Relaxed structures from a DFT study of these cases:
- O on C's site with added H near the interface of SiO2 on the polar faces of 4H-SiC
- O on C's site near the interface of SiO2 on the polar faces of 4H-SiC

They can include metastable forms and reference structures, such as a clean host or a free molecule. Learned potentials proposed many of the starting structures, and made any amorphous part.

A periodic cell (C90H9O64Si120, charge +1), relaxed in r2SCAN:
283
Lattice="11.0972 0 0 -0.4268 11.089 0 -0.8096 0.6209 25.9901" pbc="T T T"
C 4.066 4.621 0.484
C 4.93 1.62 0.616
C 3.177 7.609 0.599
C 10.851 0.091 0.73
C 7.962 1.021 0.702
C 1.886 2.366 0.725
C 7.034 3.873 0.745
C 0.974 5.286 0.699
C 6.164 6.847 0.671
C 8.28 9.006 0.676
C 2.319 10.541 0.722
C 10.013 3.033 0.754
C 9.185 6.049 0.789
C 0.184 8.271 0.772
C 5.307 9.796 0.752
Si 2.757 5.84 1.136
Si 3.627 2.883 1.198
Si 7.037 10.301 1.235
Si 1.459 0.642 1.337
Si 6.597 2.157 1.308
Si 0.604 3.562 1.345
Si 5.743 5.116 1.263
Si 7.856 7.303 1.327
Si 4.883 8.066 1.301
Si 1.898 8.799 1.305
Si 9.984 9.48 1.345
Si 4.036 11.023 1.321
Si 8.738 4.301 1.355
Si -0.223 6.57 1.405
Si 9.635 1.344 1.456
C 3.621 2.883 3.127
C 2.754 5.832 3.094
C 1.468 0.647 3.223
C 6.6 2.134 3.199
C 0.616 3.594 3.229
C 8.735 4.344 3.23
C 5.733 5.098 3.167
C 7.877 7.302 3.216
C 4.885 8.05 3.188
C 1.905 8.784 3.197
C 9.999 9.502 3.233
C 7.038 10.291 3.161
C 4.038 11.013 3.203
C 9.604 1.367 3.294
C -0.219 6.559 3.264
Si 6.176 0.409 3.819
Si 3.188 1.157 3.801
Si 8.308 2.618 3.847
Si 5.317 3.373 3.795
Si 2.34 4.118 3.771
Si 7.439 5.577 3.831
Si 4.452 6.323 3.796
Si 1.5 7.054 3.824
Si 6.594 8.554 3.812
Si 3.608 9.279 3.822
Si 0.62 10.001 3.837
Si 0.209 1.877 3.874
Si 10.44 4.833 3.852
Si 9.582 7.787 3.865
Si 8.727 10.734 3.868
C 6.176 0.399 5.712
C 3.184 1.145 5.705
C 8.316 2.622 5.723
C 5.325 3.37 5.697
C 2.34 4.12 5.68
C 10.431 4.848 5.739
C 7.441 5.58 5.736
C 4.458 6.323 5.715
C 1.495 7.054 5.734
C 6.592 8.55 5.723
C 3.607 9.269 5.711
C 0.619 9.995 5.741
C 0.202 1.88 5.76
C 9.584 7.792 5.758
C 8.726 10.741 5.761
Si 1.481 0.628 6.316
Si 6.603 2.124 6.319
Si 3.625 2.876 6.289
Si 0.626 3.632 6.298
Si 5.73 5.09 6.347
Si 4.042 10.992 6.326
Si 9.576 1.384 6.362
Si 8.724 4.343 6.355
Si 2.768 5.825 6.361
Si -0.215 6.568 6.357
Si 7.864 7.312 6.352
Si 4.886 8.05 6.351
Si 1.917 8.777 6.366
Si 10.007 9.515 6.38
Si 7.014 10.267 6.375
C 1.475 0.626 8.244
C 6.622 2.128 8.171
C 3.617 2.87 8.189
C 0.622 3.635 8.209
C -0.209 6.568 8.247
C 7.862 7.32 8.239
C 4.031 10.966 8.187
C 9.579 1.383 8.255
C 8.733 4.345 8.253
C 5.723 5.084 8.254
C 2.768 5.818 8.285
C 4.89 8.049 8.264
C 1.911 8.786 8.275
C 10.012 9.526 8.277
C 7.011 10.277 8.284
Si 1.904 2.375 8.459
Si 4.913 1.608 8.799
Si 6.991 3.824 8.833
Si 9.163 6.104 8.829
Si 7.856 0.925 8.901
Si 10.034 3.094 8.852
Si 4.033 4.565 8.921
Si 1.062 5.341 8.91
Si 6.162 6.816 8.889
Si 3.195 7.552 8.914
Si 0.203 8.294 8.896
Si 8.292 9.041 8.9
Si 5.297 9.786 8.903
Si 2.368 10.512 8.891
Si -0.674 11.257 8.901
H 2.253 2.76 10.104
C 10.078 3.094 10.729
C 6.965 3.821 10.714
C 9.161 6.114 10.686
C 7.837 0.94 10.847
C 1.059 5.333 10.835
C 6.163 6.836 10.799
C 3.2 7.559 10.834
C 0.204 8.303 10.797
C 8.296 9.053 10.805
C 5.298 9.834 10.838
C 2.359 10.564 10.807
C -0.659 11.285 10.806
C 4.051 4.554 10.873
C 1.981 2.427 11.127
Si 8.737 4.347 11.131
Si 5.779 5.099 11.428
Si -0.254 6.566 11.413
Si 7.885 7.303 11.404
Si 1.91 8.801 11.438
Si 10.018 9.545 11.412
Si 1.476 0.652 11.465
Si 9.586 1.434 11.48
Si 2.768 5.834 11.49
Si 4.898 8.073 11.486
Si 7.022 10.284 11.464
O 4.872 1.711 11.581
Si 6.641 2.189 11.574
Si 0.589 3.657 11.558
Si 4.02 10.997 11.57
Si 3.638 2.963 11.786
C 8.747 4.337 12.86
C 1.489 0.678 13.321
C 5.822 5.082 13.316
C -0.28 6.545 13.317
C 7.905 7.277 13.301
C 1.884 8.806 13.315
C 10.022 9.566 13.284
C 2.784 5.859 13.4
C 4.921 8.059 13.43
C 7.026 10.283 13.355
C 9.596 1.456 13.463
C 6.658 2.191 13.49
C 0.558 3.644 13.487
C 4.021 10.967 13.472
C 3.597 2.955 13.67
Si 7.647 5.449 13.832
Si 10.195 4.817 13.902
Si 1.422 7.085 13.926
Si 9.598 7.824 13.873
Si 0.617 10.043 13.933
Si 6.185 0.42 14.035
Si 0.23 1.876 14.046
Si 8.387 2.894 13.955
Si 4.558 6.307 13.966
Si 6.667 8.527 13.992
Si 8.736 10.778 13.963
Si 3.17 1.135 14.069
Si 5.392 3.437 14.1
Si 3.557 9.206 14.085
Si 2.23 4.226 14.155
C 8.736 4.444 15.192
H 1.263 7.165 15.373
O 9.538 7.953 15.503
O 6.051 0.403 15.64
O 4.785 6.186 15.595
O 6.989 8.562 15.621
O 0.648 10.201 15.579
O 8.735 10.518 15.592
O 2.953 0.979 15.684
O 0.436 1.661 15.699
O 5.602 3.685 15.709
O 1.925 4.536 15.742
O 3.314 8.931 15.689
Si 8.484 9.007 16.169
Si 1.507 0.527 16.29
H 8.717 4.499 16.277
Si 5.189 4.972 16.609
Si 6.233 0.74 17.201
H 10.428 1.824 17.162
Si 2.375 5.163 17.179
O 2.419 6.776 17.16
Si 3.08 8.259 17.167
O 7.464 1.776 17.321
O 3.861 4.59 17.442
O 8.741 8.954 17.734
O 4.898 1.456 17.786
O 6.247 5.37 17.751
O 4.553 8.178 17.807
O 6.097 10.402 17.92
O 1.186 11.513 17.886
O 10.021 1.558 17.997
O 2.111 9.143 18.109
Si 8.598 2.166 18.41
O 1.487 4.594 18.398
O 8.691 3.789 18.53
O 8.936 6.484 18.723
Si 5.573 9.066 18.682
Si 8.379 7.987 18.979
Si 1.467 10.337 18.997
O 6.768 8.067 19.101
Si 4.565 2.221 19.183
O 3.001 2.605 19.295
Si 5.882 5.059 19.344
O 5.499 3.494 19.433
Si 8.702 5.081 19.514
Si 1.887 3.691 19.702
O 0.049 9.999 19.671
O 8.138 1.454 19.788
H 4.825 5.926 19.855
O 4.808 9.554 20
O 0.541 2.971 20.24
O 7.242 5.232 20.204
O 2.48 10.695 20.227
O 4.966 1.167 20.331
O 9.035 8.588 20.311
O 9.829 4.867 20.641
Si 4.04 10.772 20.709
Si 10.079 9.695 20.845
O 2.447 4.638 20.919
Si 8.659 1.172 21.288
Si -0.513 3.599 21.316
O 9.25 10.999 21.321
O 9.503 2.488 21.732
O 1.048 6.701 21.747
O -0.235 9.036 22.098
O 7.347 0.927 22.22
Si 1.645 5.256 22.193
O 4.517 10.656 22.251
O 0.404 4.226 22.519
Si 0.188 7.636 22.754
Si 5.625 11.518 23.078
O 9.957 6.79 23.182
O 2.522 5.538 23.522
O 5.23 1.575 23.83
O 1.133 7.904 24.047
O 8.828 4.449 24.074
O 4.079 3.692 24.19
O 3.94 8.16 24.243
O 6.68 8.234 24.245
O 2.619 1.565 24.334
O 9.774 2.019 24.293
O 5.09 5.97 24.291
O 2.394 10.098 24.303
O 8.711 10.357 24.304
O 6.163 10.646 24.314
O 0.001 11.217 24.301
Si 9.585 5.866 24.446
Si 3.681 5.171 24.591
Si 4.065 2.198 24.724
Si 2.446 8.544 24.74
Si 5.328 7.497 24.79
Si 7.322 9.651 24.812
Si 1.501 11.298 24.867
Si 9.635 11.608 24.854
Si 8.801 3.107 25.014
O 7.453 2.121 25.296
O -0.098 5.649 25.261
O 8.547 6.755 25.331
H 0.995 2.999 25.62
H 6.256 4.486 25.64
H -0.65 8.844 25.667
H 4.466 10.423 25.65

A periodic cell (C90H9O64Si120, charge +3), relaxed in r2SCAN:
283
Lattice="11.0972 0 0 -0.4268 11.089 0 -0.8096 0.6209 25.9901" pbc="T T T"
C 4.07 4.622 0.49
C 4.936 1.622 0.63
C 3.181 7.611 0.61
C 10.857 0.095 0.744
C 7.969 1.024 0.715
C 1.892 2.368 0.741
C 0.979 5.288 0.711
C 6.168 6.85 0.682
C 8.286 9.009 0.685
C 2.324 10.544 0.738
C 10.019 3.035 0.77
C 7.042 3.876 0.76
C 9.192 6.052 0.802
C 0.191 8.273 0.79
C 5.311 9.8 0.766
Si 2.762 5.841 1.138
Si 3.633 2.887 1.199
Si 7.044 10.304 1.234
Si 1.464 0.644 1.345
Si 6.603 2.159 1.311
Si 5.747 5.119 1.261
Si 7.862 7.306 1.328
Si 4.886 8.069 1.303
Si 1.905 8.802 1.312
Si 9.99 9.483 1.349
Si 4.039 11.027 1.327
Si 0.61 3.565 1.353
Si 8.747 4.302 1.364
Si -0.217 6.57 1.415
Si 9.642 1.347 1.466
C 3.626 2.886 3.145
C 2.758 5.831 3.113
C 1.474 0.652 3.241
C 6.606 2.137 3.215
C 0.625 3.594 3.249
C 5.739 5.102 3.178
C 7.884 7.305 3.225
C 4.887 8.056 3.203
C 1.912 8.788 3.216
C 10.007 9.505 3.245
C 7.044 10.294 3.174
C 4.043 11.019 3.221
C 9.611 1.372 3.315
C 8.745 4.344 3.251
C -0.213 6.556 3.282
Si 6.183 0.411 3.814
Si 3.19 1.162 3.806
Si 5.323 3.378 3.793
Si 2.345 4.116 3.782
Si 7.447 5.582 3.829
Si 4.456 6.327 3.796
Si 1.505 7.057 3.827
Si 6.6 8.556 3.809
Si 3.613 9.287 3.826
Si 0.625 10.007 3.846
Si 0.218 1.881 3.89
Si 8.312 2.62 3.852
Si 10.454 4.829 3.87
Si 9.589 7.789 3.866
Si 8.735 10.735 3.87
C 6.181 0.404 5.731
C 3.19 1.157 5.73
C 5.33 3.374 5.713
C 2.345 4.118 5.72
C 7.452 5.583 5.741
C 4.46 6.329 5.725
C 1.501 7.057 5.745
C 6.597 8.553 5.729
C 3.612 9.28 5.744
C 0.21 1.881 5.785
C 8.318 2.623 5.756
C 10.453 4.833 5.772
C 9.592 7.792 5.766
C 0.627 10.007 5.757
C 8.732 10.743 5.772
Si 6.611 2.131 6.293
Si 3.623 2.89 6.285
Si 5.741 5.105 6.335
Si 7.873 7.317 6.346
Si 4.042 10.999 6.303
Si 1.483 0.639 6.355
Si 9.59 1.38 6.366
Si 0.647 3.61 6.362
Si 8.737 4.354 6.356
Si 2.769 5.834 6.365
Si -0.21 6.566 6.357
Si 4.895 8.052 6.351
Si 1.91 8.78 6.368
Si 10.016 9.516 6.378
Si 7.026 10.261 6.37
C 6.613 2.125 8.24
C 3.637 2.882 8.233
C 5.735 5.104 8.244
C 7.866 7.326 8.239
C 1.485 0.632 8.262
C 9.582 1.387 8.265
C 0.671 3.596 8.279
C 8.74 4.347 8.261
C 2.763 5.822 8.295
C -0.207 6.568 8.256
C 4.888 8.058 8.269
C 1.916 8.783 8.283
C 10.016 9.525 8.282
C 7.02 10.273 8.286
C 4.039 10.996 8.271
Si 4.906 1.635 8.545
Si 1.953 2.333 8.826
Si 10.051 3.099 8.849
Si 6.998 3.864 8.829
Si 9.163 6.113 8.826
Si 7.887 0.897 8.907
Si 4.05 4.604 8.902
Si 1.05 5.332 8.908
Si 6.17 6.831 8.884
Si 3.193 7.553 8.916
Si 0.201 8.293 8.896
Si 8.303 9.037 8.899
Si 5.326 9.769 8.911
Si 2.328 10.503 8.899
Si -0.664 11.253 8.896
C 2.113 2.287 10.745
C 10.022 3.092 10.735
C 6.944 3.826 10.701
C 9.145 6.124 10.688
C 7.845 0.926 10.836
H 1.696 3.314 10.761
C 4.044 4.564 10.834
C 6.157 6.837 10.794
C 3.189 7.551 10.836
C 0.193 8.315 10.8
C 8.289 9.053 10.806
C 5.3 9.812 10.832
C 2.345 10.552 10.808
C -0.677 11.287 10.803
C 1.026 5.349 10.856
O 4.921 1.658 11.123
Si 8.691 4.372 11.126
Si 1.449 0.657 11.439
Si 5.763 5.11 11.417
Si -0.288 6.606 11.429
Si 7.87 7.311 11.411
Si 1.897 8.789 11.446
Si 10.003 9.551 11.418
Si 9.576 1.417 11.492
Si 6.682 2.185 11.537
Si 2.759 5.836 11.498
Si 4.891 8.055 11.492
Si 7.02 10.273 11.471
Si 3.666 2.908 11.587
Si 4.003 10.911 11.562
Si 0.311 3.837 11.658
C 8.736 4.348 12.857
C 1.469 0.695 13.281
C 5.806 5.085 13.289
C -0.3 6.553 13.332
C 7.89 7.28 13.305
C 1.872 8.806 13.314
C 10.008 9.572 13.284
C 6.614 2.182 13.417
C 2.778 5.863 13.39
C 4.912 8.061 13.427
C 7.014 10.284 13.351
C 4.015 10.986 13.426
C 9.573 1.458 13.462
C 3.589 2.915 13.487
C 0.54 3.644 13.488
Si 7.617 5.458 13.828
Si 8.357 2.891 13.935
Si 10.156 4.841 13.943
Si 1.411 7.087 13.938
Si 9.579 7.838 13.889
Si 0.606 10.052 13.92
Si 6.173 0.42 14.017
Si 3.149 1.141 14.008
Si 0.211 1.865 14.046
Si 5.355 3.431 14.021
Si 4.553 6.308 13.968
Si 6.655 8.531 14.004
Si 8.72 10.776 13.975
Si 2.247 4.218 14.099
Si 3.545 9.201 14.084
C 8.678 4.425 15.193
H 1.253 7.153 15.383
O 9.524 7.961 15.51
O 6.035 0.44 15.611
O 2.951 1.024 15.623
O 5.517 3.641 15.632
O 4.807 6.168 15.58
O 6.98 8.57 15.623
O 0.661 10.229 15.553
O 8.722 10.523 15.594
O 0.442 1.674 15.682
O 1.987 4.479 15.693
O 3.311 8.937 15.679
Si 8.473 9.017 16.191
Si 1.526 0.547 16.281
H 8.651 4.463 16.28
Si 5.188 4.929 16.583
O 2.428 6.749 17.102
Si 6.229 0.739 17.193
H 10.458 1.87 17.215
Si 2.386 5.134 17.154
Si 3.074 8.243 17.165
O 7.466 1.768 17.307
O 3.869 4.571 17.43
O 6.277 5.296 17.696
O 8.747 8.963 17.745
O 4.893 1.448 17.775
O 4.548 8.164 17.793
O 6.089 10.381 17.867
O 1.221 11.508 17.865
O 10.015 1.523 17.996
O 2.087 9.117 18.088
Si 8.598 2.154 18.411
O 1.482 4.564 18.353
O 8.715 3.779 18.503
O 8.947 6.479 18.702
Si 5.576 9.054 18.664
Si 8.386 7.976 18.983
Si 1.467 10.322 18.99
O 6.773 8.052 19.07
Si 4.559 2.209 19.181
O 2.997 2.599 19.279
Si 5.897 5.035 19.308
O 5.499 3.478 19.422
Si 8.718 5.072 19.494
Si 1.881 3.684 19.685
O 0.042 10.005 19.653
O 8.125 1.45 19.785
H 4.842 5.926 19.776
O 4.824 9.552 19.981
O 0.535 2.965 20.221
O 7.252 5.22 20.167
O 2.488 10.667 20.21
O 4.96 1.155 20.325
O 9.04 8.576 20.313
O 9.834 4.86 20.628
Si 4.046 10.756 20.703
Si 10.081 9.693 20.84
O 2.437 4.647 20.887
Si 8.655 1.167 21.287
Si -0.511 3.591 21.308
O 9.245 10.993 21.311
O 9.504 2.482 21.727
O 1.054 6.704 21.747
O -0.223 9.039 22.09
O 7.347 0.921 22.223
Si 1.648 5.254 22.178
O 4.523 10.64 22.244
O 0.41 4.22 22.506
Si 0.197 7.64 22.752
Si 5.626 11.506 23.077
O 9.968 6.796 23.194
O 2.533 5.524 23.508
O 5.226 1.556 23.837
O 8.833 4.455 24.091
O 1.141 7.909 24.05
O 4.103 3.691 24.206
O 9.779 2.023 24.304
O 5.098 5.971 24.304
O 3.947 8.165 24.254
O 6.694 8.228 24.26
O 2.407 10.105 24.321
O 8.718 10.359 24.317
O 6.165 10.64 24.321
O 0.006 11.215 24.317
O 2.617 1.577 24.354
Si 9.596 5.871 24.454
Si 3.687 5.17 24.584
Si 4.071 2.196 24.728
Si 2.452 8.547 24.741
Si 5.335 7.499 24.794
Si 7.328 9.651 24.815
Si 1.506 11.303 24.876
Si 9.639 11.611 24.86
Si 8.806 3.111 25.021
O 7.457 2.125 25.312
O -0.089 5.644 25.276
O 8.564 6.761 25.349
H 0.999 3.001 25.635
H 6.265 4.489 25.655
H -0.639 8.842 25.684
H 4.469 10.428 25.663

A periodic cell (C90H9O64Si120, charge -1), relaxed in r2SCAN:
283
Lattice="11.0972 0 0 -0.4268 11.089 0 -0.8096 0.6209 25.9901" pbc="T T T"
C 4.069 4.635 0.491
C 4.938 1.634 0.629
C 3.179 7.624 0.611
C 10.86 0.107 0.741
C 7.97 1.039 0.713
C 1.893 2.38 0.738
C 0.98 5.3 0.711
C 6.167 6.863 0.68
C 8.285 9.024 0.682
C 2.325 10.558 0.737
C 10.023 3.05 0.763
C 7.041 3.89 0.752
C 9.192 6.068 0.793
C 0.191 8.287 0.784
C 5.311 9.814 0.763
Si 3.632 2.897 1.221
Si 2.762 5.853 1.158
Si 6.605 2.174 1.327
Si 5.748 5.13 1.279
Si 7.862 7.32 1.338
Si 4.886 8.084 1.318
Si 1.903 8.817 1.329
Si 7.042 10.319 1.253
Si 4.041 11.04 1.345
Si 1.468 0.659 1.362
Si 0.614 3.577 1.366
Si 8.746 4.32 1.366
Si -0.217 6.585 1.42
Si 9.992 9.497 1.363
Si 9.644 1.36 1.472
C 3.628 2.898 3.141
C 2.76 5.844 3.107
C 1.479 0.665 3.238
C 6.608 2.152 3.209
C 0.628 3.607 3.24
C 8.748 4.363 3.232
C 5.738 5.114 3.173
C 7.884 7.319 3.217
C 4.888 8.07 3.198
C 1.913 8.804 3.214
C 10.009 9.519 3.243
C 7.045 10.309 3.169
C 4.043 11.034 3.218
C 9.618 1.382 3.301
C -0.212 6.573 3.271
Si 6.182 0.426 3.838
Si 3.194 1.177 3.84
Si 5.319 3.389 3.821
Si 2.348 4.128 3.807
Si 7.447 5.594 3.841
Si 4.457 6.34 3.814
Si 1.506 7.071 3.842
Si 6.6 8.57 3.826
Si 3.615 9.303 3.85
Si 0.224 1.893 3.905
Si 8.323 2.636 3.853
Si 10.457 4.845 3.876
Si 9.59 7.803 3.879
Si 0.628 10.025 3.871
Si 8.735 10.751 3.885
C 6.183 0.418 5.722
C 3.192 1.171 5.736
C 8.339 2.642 5.711
C 5.326 3.384 5.713
C 2.351 4.129 5.71
C 10.458 4.853 5.749
C 7.451 5.596 5.73
C 4.462 6.343 5.717
C 1.502 7.072 5.736
C 6.597 8.565 5.724
C 3.616 9.298 5.736
C 0.219 1.896 5.777
C 9.591 7.807 5.76
C 0.63 10.029 5.764
C 8.733 10.757 5.764
Si 6.634 2.151 6.306
Si 1.497 0.669 6.401
Si 9.596 1.4 6.372
Si 3.622 2.892 6.366
Si 0.652 3.629 6.373
Si 8.745 4.364 6.355
Si 5.737 5.109 6.355
Si 2.772 5.84 6.379
Si -0.207 6.579 6.368
Si 7.87 7.326 6.362
Si 4.891 8.068 6.37
Si 1.917 8.797 6.385
Si 10.017 9.533 6.396
Si 7.02 10.281 6.386
Si 4.045 11.024 6.368
C 6.675 2.156 8.136
C 9.597 1.395 8.242
C 0.654 3.628 8.248
C 8.748 4.367 8.226
C 5.729 5.109 8.242
C -0.208 6.583 8.242
C 7.862 7.332 8.237
C 1.494 0.67 8.294
C 3.618 2.885 8.257
C 2.769 5.832 8.28
C 4.888 8.07 8.269
C 1.913 8.794 8.273
C 10.011 9.537 8.278
C 7.011 10.285 8.279
C 4.038 11.015 8.254
Si 4.981 1.673 8.733
Si 10.042 3.113 8.85
Si 7.015 3.861 8.825
Si 9.166 6.114 8.833
Si 7.889 0.928 8.9
Si 1.917 2.405 8.938
Si 4.039 4.582 8.93
Si 1.056 5.344 8.913
Si 6.16 6.83 8.896
Si 3.19 7.558 8.921
Si 0.198 8.301 8.902
Si 8.29 9.05 8.906
Si 5.299 9.804 8.931
Si 2.341 10.517 8.926
Si -0.654 11.269 8.912
H 5.494 1.802 10.185
C 10.016 3.106 10.711
C 7.005 3.871 10.676
C 9.151 6.122 10.685
C 7.905 0.916 10.808
C 1.817 2.428 10.838
C 4.031 4.522 10.849
C 1.035 5.343 10.825
C 6.14 6.828 10.798
C 3.181 7.538 10.831
C 0.162 8.282 10.791
C 8.265 9.05 10.8
C 5.256 9.85 10.848
C 2.267 10.45 10.811
C -0.675 11.27 10.798
Si 8.718 4.359 11.134
Si 1.452 0.665 11.414
Si 5.759 5.056 11.407
Si -0.278 6.562 11.406
Si 7.865 7.3 11.398
Si 1.856 8.754 11.431
Si 9.99 9.547 11.398
Si 6.992 10.31 11.443
O 4.093 1.425 11.461
Si 9.573 1.43 11.457
Si 6.708 2.202 11.525
Si 0.548 3.632 11.467
Si 2.753 5.806 11.474
Si 4.877 8.071 11.481
Si 3.881 10.909 11.625
Si 3.438 2.899 11.652
C 8.726 4.346 12.864
C 1.47 0.675 13.283
C 5.808 5.074 13.296
C -0.298 6.541 13.307
C 7.888 7.278 13.294
C 1.86 8.782 13.315
C 10.002 9.562 13.272
C 7.008 10.282 13.336
C 9.58 1.452 13.428
C 0.541 3.635 13.433
C 2.764 5.852 13.383
C 4.904 8.043 13.429
C 6.641 2.176 13.46
C 3.993 10.92 13.511
C 3.534 2.95 13.574
Si 7.632 5.449 13.837
Si 8.352 2.882 13.933
Si 10.182 4.812 13.89
Si 4.54 6.286 13.94
Si 1.401 7.067 13.916
Si 9.582 7.821 13.855
Si 0.603 10.042 13.898
Si 8.718 10.786 13.933
Si 6.158 0.421 13.989
Si 3.148 1.139 14.012
Si 0.209 1.874 13.999
Si 5.338 3.406 13.992
Si 6.65 8.529 13.971
Si 2.209 4.207 14.1
Si 3.536 9.182 14.087
C 8.752 4.479 15.196
H 1.249 7.127 15.367
O 9.526 7.959 15.492
O 6.056 0.405 15.615
O 2.931 1.02 15.645
O 5.509 3.626 15.633
O 4.746 6.155 15.581
O 6.972 8.571 15.612
O 0.648 10.205 15.552
O 8.72 10.529 15.573
O 0.402 1.655 15.67
O 1.919 4.508 15.711
O 3.29 8.893 15.698
Si 8.472 9.018 16.137
Si 1.498 0.54 16.242
H 8.747 4.55 16.281
Si 5.155 4.909 16.545
H 10.37 1.748 17.074
Si 2.363 5.125 17.142
Si 6.203 0.743 17.164
O 2.404 6.739 17.179
Si 3.055 8.225 17.161
O 7.419 1.788 17.342
O 3.846 4.552 17.434
O 6.236 5.295 17.684
O 8.731 8.966 17.711
O 4.863 1.452 17.763
O 4.524 8.163 17.825
O 1.19 11.503 17.848
O 10 1.548 17.948
O 6.055 10.409 17.912
O 2.081 9.106 18.111
Si 8.59 2.161 18.387
O 1.473 4.562 18.374
O 8.702 3.782 18.535
O 8.933 6.491 18.718
Si 5.556 9.062 18.665
Si 8.373 7.999 18.948
Si 1.461 10.335 18.96
O 6.763 8.069 19.077
Si 4.544 2.209 19.162
O 2.978 2.581 19.315
Si 5.86 5.041 19.276
O 5.469 3.483 19.438
Si 8.683 5.084 19.496
Si 1.868 3.682 19.686
O 0.045 10.026 19.664
O 8.159 1.454 19.782
H 4.81 5.928 19.768
O 4.82 9.538 20.012
O 0.513 2.979 20.236
O 7.21 5.234 20.155
O 2.483 10.686 20.194
O 4.969 1.155 20.305
O 9.029 8.602 20.286
O 9.791 4.876 20.651
Si 4.039 10.764 20.689
Si 10.075 9.702 20.828
O 2.427 4.633 20.906
Si 8.657 1.175 21.284
Si -0.536 3.611 21.312
O 9.247 10.999 21.33
O 9.493 2.492 21.743
O 1.054 6.705 21.747
O -0.237 9.034 22.08
O 7.337 0.933 22.208
Si 1.642 5.253 22.186
O 4.503 10.67 22.241
O 0.39 4.236 22.513
Si 0.195 7.644 22.752
Si 5.616 11.524 23.07
O 9.966 6.799 23.188
O 2.523 5.525 23.516
O 5.225 1.58 23.832
O 1.144 7.921 24.04
O 8.838 4.463 24.083
O 4.097 3.704 24.204
O 2.624 1.581 24.347
O 9.783 2.035 24.304
O 5.083 5.99 24.293
O 3.941 8.18 24.252
O 6.681 8.248 24.257
O 2.394 10.115 24.316
O 8.711 10.38 24.312
O 6.162 10.653 24.302
O 0.006 11.232 24.311
Si 9.596 5.88 24.458
Si 3.68 5.18 24.602
Si 4.072 2.21 24.741
Si 5.327 7.513 24.805
Si 2.448 8.561 24.756
Si 7.322 9.67 24.823
Si 1.504 11.316 24.888
Si 9.641 11.624 24.871
Si 8.81 3.123 25.029
O 7.459 2.139 25.302
O -0.087 5.669 25.268
O 8.555 6.773 25.333
H 1.002 3.012 25.633
H 6.261 4.5 25.648
H -0.639 8.862 25.679
H 4.468 10.444 25.662
